First-principles data

intermediate in the aqueous cleavage of the Sc-N bond of Sc(OH)2(H2O)-NHSc(OH)2(H2O) (a cluster model of ScN) by H2O2 (keeping its O-O bond), 3 further explicit waters, etchant at 1 mol/L, a path on which the metal first binds the new group; at this point: with the bond whole and a new group other than water on the metal / ωB97M-V/SMD//B3LYP-D4 / Wiberg bond index of the Sc–N bond to the leaving group: 0.50 / IAO partial charge of the central Sc: 1.36 e / IAO charge on the leaving N: -0.99 e
aqueous Sc–N cleavage intermediate of ScF2(H2O)-NHSc(OH)2(H2O) (cluster model for ScN) with H3PO4 as the attacking reagent, 3 further explicit waters, etchant at 1 mol/L, a path on which the metal first binds the new group; at this point: with the bond whole and a new group other than water on the metal / ωB97M-V/SMD//B3LYP-D4 / Wiberg bond index of the Sc–N bond to the leaving group: 0.47 / IAO partial charge of the central Sc: 1.39 e / IAO charge on the leaving N: -0.99 e